Formula & Symmetry & System & Method & Remark & Result \\
\hline
LiNbO3-type ZnSnO3 & R3c & +1% uniaxial strain along [11-20] & MACE-MPA-0 (machine-learned potential) & - & strain energy per atom 0.746 meV/atom; applied uniaxial stress (σ > 0 for tension) 2.056 GPa \\
MgZnSn$_{2}$O$_{6}$ & Pm, monoclinic & +1% uniaxial strain along [010] & PBEsol & - & strain energy per atom 0.273 meV/atom; applied uniaxial stress (σ > 0 for tension) 0.818 GPa \\
HfZrC$_{2}$ & R$\bar{3}$m, rhombohedral & +2.4% biaxial strain in the (11-20) plane, other dimensions held & PET-OMAD-S (machine-learned potential) & - & strain energy per atom 24.10 meV/atom; mean in-plane normal stress in the tension-positive convention 12.58 GPa \\
GeSi$_{3}$ & P3m1, trigonal & -2.4% biaxial strain in the (0001) plane & CHGNet 0.3.0 (machine-learned potential) & - & strain energy per atom 10.07 meV/atom; mean in-plane normal stress in the tension-positive convention -3.270 GPa \\
MoSeTe & R3m, rhombohedral & +1.2% biaxial strain in the (0001) plane & PET-OMat-S+D3(BJ) (machine-learned potential) & - & strain energy per atom 3.733 meV/atom; mean in-plane normal stress in the tension-positive convention 2.062 GPa \\
SiC & Imm2, orthorhombic & -4.5% biaxial strain in the (001) plane, other dimensions held & Tersoff (force field) & doubtful: it relaxed to a cell whose proportions differ from the given one's by over 8% & strain energy per atom 342.8 meV/atom; mean in-plane normal stress in the tension-positive convention -130.5 GPa \\
Sn$_{3}$GeSi$_{2}$N$_{8}$ & Pm, monoclinic & -1.2% biaxial strain in the (001) plane & PBEsol & - & strain energy per atom 3.188 meV/atom; mean in-plane normal stress in the tension-positive convention -2.913 GPa \\
gamma-TaNO & - & +2.25% uniaxial strain along [010] & PBEsol & - & strain energy per atom 6.309 meV/atom; applied uniaxial stress (σ > 0 for tension) 6.886 GPa \\
La$_{2}$Cl$_{3}$I$_{3}$ & Amm2, orthorhombic & -1.5% uniaxial strain along [100] & optB88-vdW & - & strain energy per atom 1.107 meV/atom; applied uniaxial stress (σ > 0 for tension) -0.750 GPa \\
InGaSe2 & - & sheet, -1.5% biaxial strain in its plane & PBE & - & strain energy per atom 3.953 meV/atom; average in-plane stress (tensile positive) -1.173 N/m \\
RuAu$_{4}$ & R$\bar{3}$m, rhombohedral & -0.75% biaxial strain in the (0001) plane & PBE & doubtful & strain energy per atom 1.372 meV/atom \\
Ga$_{2}$AlAs$_{2}$Sb & Imm2, orthorhombic & -2.25% uniaxial strain along [100] & PET-OMAD-S (machine-learned potential) & - & strain energy per atom 3.530 meV/atom; applied uniaxial stress (σ > 0 for tension) -2.059 GPa \\
GeBi$_{2}$Te$_{4}$ & - & free-standing 2D crystal, +1.5% biaxial strain in its plane & PET-MAD-S 1.6 (machine-learned potential) & - & strain energy per atom 2.638 meV/atom; average in-plane stress (tensile positive) 1.200 N/m \\
Pd$_{3}$Ni$_{3}$GeSi$_{2}$ & P$\bar{6}$, hexagonal & -3% biaxial strain in the (0001) plane & SevenNet-0 (machine-learned potential) & - & strain energy per atom 13.26 meV/atom; mean in-plane normal stress in the tension-positive convention -5.891 GPa \\
FePtPdNi & Pmmm, orthorhombic & -3.6% biaxial strain in the (010) plane & EAM (force field) & - & strain energy per atom 21.65 meV/atom; mean in-plane normal stress in the tension-positive convention -7.999 GPa \\
MgGeN$_{2}$ & P3m1, trigonal & +2.25% shear strain between [1-100] and [0001] & r2SCAN & - & strain energy per atom 1.143 meV/atom; τ 1.367 GPa \\